First-principles data

r²SCAN+rVV10 predicts that an arsenic-for-oxygen substitution (site 3 of 3) in yavapaiite-type BaHfO<sub>8</sub>P<sub>2</sub> (substituted fraction x = 1/32) has a net μ<sub>spin</sub> per cell of 1 μ_B and a maximum spin magnetic moment on a single atom of 0.358 μ_B.
DFT-LDA gives a bromine-for-sulfur substitution (site 1 of 3) in Ba<sub>2</sub>GaLiS<sub>4</sub> (No. 11) (substituted fraction x = 1/16) a net μ<sub>spin</sub> per cell of 0.999 μ_B and a maximum spin magnetic moment on a single atom of 0.249 μ_B.
DFT (r2SCAN) predicts that a gold-for-silicon substitution in Mg<sub>2</sub>O<sub>4</sub>Si (No. 164) (substituted fraction x = 1/6) has a net μ<sub>spin</sub> per cell of 1 μ_B and a maximum spin magnetic moment on a single atom of 0.654 μ_B.
DFT-LDA gives a nitrogen-for-oxygen substitution (next to 2 Ge) in AlGeO<sub>5</sub>Y (No. 55) (substituted fraction x = 1/20) a net μ<sub>spin</sub> per cell of 1.002 μ_B and a maximum spin magnetic moment on a single atom of 0.411 μ_B.
DFT (r2SCAN) predicts that a neutral vacant bismuth site in BiSe<sub>2</sub>Ti (No. 187) (simulation box of 36 atoms) (remark: doubtful) has a net μ<sub>spin</sub> per cell of 6.732 μ_B.
DFT (r2SCAN) gives a neutral nitrogen antisite on the chlorine site in BaClN<sub>3</sub> (No. 11) (simulation box of 30 atoms) a net μ<sub>spin</sub> per cell of 2 μ_B and a maximum spin magnetic moment on a single atom of 1.812 μ_B.
r²SCAN+rVV10 gives a neutral Li interstitial in Cs2ZrBr5I (I4mm) (36-atom cell) (remark: doubtful) a net μ<sub>spin</sub> per cell of 1 μ_B and a maximum spin magnetic moment on a single atom of 0.257 μ_B.
DD-RSH-CAM predicts that P substituting for Se (site 1 of 7) in Hf4SnS3Se7 (P3m1) (14.3% P) (remark: doubtful) has a net μ<sub>spin</sub> per cell of 0.125 μ_B and a maximum spin magnetic moment on a single atom of 0.039 μ_B.
LDA+U gives a neutral manganese antisite on the iron site in FeMn<sub>2</sub>O<sub>6</sub>Ta (No. 146) (simulation box of 40 atoms) a net μ<sub>spin</sub> per cell of 21 μ_B and a maximum spin magnetic moment on a single atom of 4.560 μ_B.
r²SCAN+D3(BJ) gives a neutral Ti vacancy in SrMg2Ti2O7 (Imm2) (24-atom cell) a net μ<sub>spin</sub> per cell of 4 μ_B and a maximum spin magnetic moment on a single atom of 0.696 μ_B.
BEEF-vdW predicts that an arsenic-for-germanium substitution in CoGeV (No. 216) (substituted fraction x = 1/8) (remark: doubtful: the moment doesn't fit the electron count, so bands are partly filled on this k-mesh) has a net μ<sub>spin</sub> per cell of 0.719 μ_B and a maximum spin magnetic moment on a single atom of 0.184 μ_B.
DFT (r2SCAN) predicts that a bismuth-for-selenium substitution in CdSe<sub>4</sub>Y<sub>2</sub> (No. 141) (substituted fraction x = 1/16) (remark: doubtful) has a net μ<sub>spin</sub> per cell of 0.999 μ_B and a maximum spin magnetic moment on a single atom of 0.340 μ_B.
DFT-LDA gives a bromine-for-oxygen substitution (site 2 of 2) in Ca<sub>3</sub>O<sub>6</sub>W (No. 148) (substituted fraction x = 1/24) a net μ<sub>spin</sub> per cell of 1 μ_B and a maximum spin magnetic moment on a single atom of 0.493 μ_B.
r²SCAN+rVV10 predicts that a copper-for-aluminum substitution (13-fold site) in Al<sub>2</sub>Fe<sub>3</sub>Si<sub>3</sub> (No. 2) (substituted fraction x = 1/8) (remark: doubtful: the moment doesn't fit the electron count, so bands are partly filled on this k-mesh) has a net μ<sub>spin</sub> per cell of 1.026 μ_B and a maximum spin magnetic moment on a single atom of 0.921 μ_B.
MVS gives a neutral Sc vacancy (site 5 of 6) in YSc6InN8 (R3m) (48-atom cell) (remark: doubtful: the moment doesn't fit the electron count, so bands are partly filled on this k-mesh) a net μ<sub>spin</sub> per cell of 2.076 μ_B and a maximum spin magnetic moment on a single atom of 0.339 μ_B.
r²SCAN+D3(BJ) predicts that a neutral cadmium antisite on the tin site in Cd<sub>2</sub>O<sub>6</sub>SiSn (No. 146) (simulation box of 40 atoms) has a net μ<sub>spin</sub> per cell of 2 μ_B and a maximum spin magnetic moment on a single atom of 0.236 μ_B.
hybrid DFT (HSE06) predicts that a neutral vacant oxygen site (site 1 of 3) in double perovskite Ca<sub>2</sub>CoO<sub>6</sub>W (simulation box of 40 atoms) has a net μ<sub>spin</sub> per cell of 10 μ_B and a maximum spin magnetic moment on a single atom of 2.663 μ_B.
rVV10 gives Ga substituting for Pd in BaPdCl4 (Pbcn) (1 in 4) a net μ<sub>spin</sub> per cell of 1.003 μ_B and a maximum spin magnetic moment on a single atom of 0.633 μ_B.
DFT-LDA predicts that a rhenium-for-tin substitution in Ca<sub>2</sub>O<sub>4</sub>Sn (No. 55) (substituted fraction x = 1/4) (remark: doubtful: the moment doesn't fit the electron count, so bands are partly filled on this k-mesh) has a net μ<sub>spin</sub> per cell of 2.603 μ_B and a maximum spin magnetic moment on a single atom of 1.869 μ_B.
DFT (r2SCAN) gives a neutral Y interstitial in Y8CGe3Te4 (R-3m) (32-atom cell) (remark: doubtful: the moment doesn't fit the electron count, so bands are partly filled on this k-mesh) a net μ<sub>spin</sub> per cell of 1.222 μ_B and a maximum spin magnetic moment on a single atom of 0.187 μ_B.
DFT (r2SCAN) gives a fluorine-for-chlorine substitution (2-fold site) in Cl<sub>6</sub>K<sub>2</sub>Pu (No. 12) (substituted fraction x = 1/24) a net μ<sub>spin</sub> per cell of 16 μ_B and a maximum spin magnetic moment on a single atom of 3.853 μ_B.
DFT (PBEsol) gives a neutral Ba vacancy (next to 4 Se and 2 Te) in Ba2SeTe (P4/mmm) (32-atom cell) (remark: doubtful: the moment doesn't fit the electron count, so bands are partly filled on this k-mesh) a net μ<sub>spin</sub> per cell of 1.76 μ_B and a maximum spin magnetic moment on a single atom of 0.202 μ_B.
DFT (r2SCAN) gives a neutral vacant iodine site (site 3 of 3) in I<sub>5</sub>LiNa<sub>4</sub> (No. 71) (simulation box of 50 atoms) a net μ<sub>spin</sub> per cell of 1 μ_B and a maximum spin magnetic moment on a single atom of 0.033 μ_B.
DFT (r2SCAN) predicts that Cd substituting for Nb in GdNbO4 (C2/c) (1 in 4) has a net μ<sub>spin</sub> per cell of 25 μ_B and a maximum spin magnetic moment on a single atom of 6.742 μ_B.
DFT (PBEsol) predicts that a niobium-for-zinc substitution in chalcopyrite GeP<sub>2</sub>Zn (No. 122) (substituted fraction x = 1/8) (remark: doubtful) has a net μ<sub>spin</sub> per cell of 1 μ_B.
r²SCAN+rVV10 predicts that an indium-for-strontium substitution in double perovskite AlO<sub>6</sub>Sr<sub>2</sub>Ta (x_In = 12.5%) has a net μ<sub>spin</sub> per cell of 1 μ_B and a maximum spin magnetic moment on a single atom of 0.472 μ_B.
DFT (PBEsol) predicts that a sodium-for-zinc substitution in B1 OZn (substituted fraction x = 1/27) (remark: doubtful) has a net μ<sub>spin</sub> per cell of 0.926 μ_B.
DFT (r2SCAN) gives a chlorine-for-oxygen substitution (site 2 of 5) in HfLuO<sub>5</sub>Sc (No. 36) (substituted fraction x = 1/20) a net μ<sub>spin</sub> per cell of 1 μ_B and a maximum spin magnetic moment on a single atom of 0.063 μ_B.
DFT (PBEsol) predicts that a gallium-for-platinum substitution (next to 2 Mo, 6 Ni and 4 Pt) in MoNi<sub>5</sub>Pt<sub>6</sub> (No. 65) (substituted fraction x = 1/18) (remark: doubtful) has a net μ<sub>spin</sub> per cell of 4.58 μ_B.
DFT-LDA gives a gold-for-indium substitution (site 1 of 2) in monoclinic InO<sub>4</sub>V (No. 12) (substituted fraction x = 1/4) a net μ<sub>spin</sub> per cell of 2.001 μ_B and a maximum spin magnetic moment on a single atom of 0.842 μ_B.
DFT (PBEsol) gives a gallium-for-titanium substitution in Mg<sub>2</sub>O<sub>4</sub>Ti (No. 91) (substituted fraction x = 1/4) a net μ<sub>spin</sub> per cell of 0.994 μ_B and a maximum spin magnetic moment on a single atom of 0.164 μ_B.
rVV10 predicts that a bromine-for-oxygen substitution in GeO (No. 29) (substituted fraction x = 1/16) has a net μ<sub>spin</sub> per cell of 1 μ_B and a maximum spin magnetic moment on a single atom of 0.109 μ_B.